DFT results

formula, symmetry, theory, remark, energy of mixing from CaNi4O8 and CaNi4S8 in the R-3m structure [meV/atom]
Ni4CaS6O2, "R-3m, rhombohedral", HSE03, doubtful: the cell and its end members may not have kept one structure, 115.6